Computed values

1. amorphous SiO2 with free OH (rearranged, 2.8 HF adsorbed per nm²), cell area 1.45 nm²: HSE06//r2SCAN+rVV10 (remark: a rebuilt layer, which a real surface needn't reach; one patch of a glass that a learned potential made) lowest unoccupied level of the slab's upper half (relative to vacuum) -1.69 eV